Computed values

## rhombohedral bismuth telluride, F-on-Te substitution (FTe), on the 3a site with 6 Bi neighbours at a mean 3.27 Å
DD-RSH-CAM results
remark: a charge may not be stable; a further charge may be stable; this method missed its lab check
highest stable charge: 1 e
lowest stable charge: -1 e

## gas-phase reaction Al(CH3)3 + HI → Al(CH3)2I + CH4
ωB97X-D3(BJ) results
Al-I distance (new bond in the first product): 2.47 Å
Al-I Mayer bond order (new bond in the first product): 1.13
Hirshfeld charge on the Al in the first product: 0.53 e
H-C distance (new bond in the second product): 1.10 Å
H-C Mayer bond order (new bond in the second product): 1.00